1. SrAuP (P213, #198), (1 1 0) surface, slab thickness = 9.3 Å: PBEsol+D3 electron affinity 1.47 eV
2. ordered Hf0.5Ti0.5S0.25Se1.75 (P3m1, #156), Sc replacing Ti (site 2 of 2), 25% Sc doping: r²SCAN (remark: doubtful: the average over energy may be far from the value at the Fermi level itself, and can even change the other way) density of states within about 0.4 eV of the Fermi level 0.207 states/eV per atom